{"formula": "KMnInCl4", "sg": "P21/m", "xc": "r²SCAN+U+rVV10 shifted to the HSE06 gap", "refractive index along the b axis at 589 nm": 1.85, "n (λ = 589 nm, E nearly ⊥ bc)": 1.88, "index of refraction at 589 nm for light polarized 5° from the c-axis": 1.90}